With r2SCAN+rVV10, we obtain for Sc$_5$Se$_6$S$_2$ (space group P4$_3$32, #212) a calculated band gap of 0.00 eV. With HSE06, we obtain for GaAsO4 (space group Pnma) a calculated band gap of 4.65 eV. With HSE06, we obtain for Dy2Pd2O7 (space group Fd-3m) (remark: 4f levels left out) a calculated band gap of 2.62 eV. When Si0.5Ge0.5 (alloy, amorphous) is measured, the optical gap is 1.43 eV (film, hydrogenated a-Si,Ge:H, about 50 at.% Ge, magnetron sputtered, Tauc plot). With HSE06, we obtain for GeSi (space group R$\bar{3}$m, #166) a calculated band gap of 1.00 eV.